Computed values

Compound & Case & Method & Remark & ⁶⁷Zn NQCC (C_Q) [MHz] \\
\hline
InGaZnO$_4$ (amorphous, quench rate = 270 K/ps) & Zn atom (bonded to 5 O; 2.51 Å from the defect) at interstitial H (charge +1; as a hydroxyl; nearest metals Zn at 2.5 Å, Zn at 2.5 Å, In at 2.7 Å, Ga at 3.0 Å and Ga at 3.0 Å) & LAK on r²SCAN geometries & such values missed their lab check; a learned potential made the glass; the sign means little, as η is near 1 & 8.7 \\